DFT results

According to PET-MAD-S 1.6 (machine-learned potential), Mo2WZrS6Te2 (Cm) (remark: doubtful: it includes the strain energy of another functional's geometry) has a mixing energy relative to W3ZrS6Te2 and Mo3ZrS6Te2 in the Imm2 structure of 6.492 meV atom⁻¹.